First-principles data

β-silicon nitride, complex formed by C replacing Si and Al replacing Si, charge 0, spin 1/2, about C1 symmetry, nucleus: N with 2 Si at 1.71 Å and 1 Al at 1.84 Å, 2.71 Å from the atom with the most spin; r2SCAN on HSE06 geometries (remark: in a test radical the isotropic part was over 25% off the all-electron value); isotropic ¹⁴N hyperfine coupling a 14.9 MHz; axial ¹⁴N hyperfine coupling b (A∥ = a + 2b) 7.65 MHz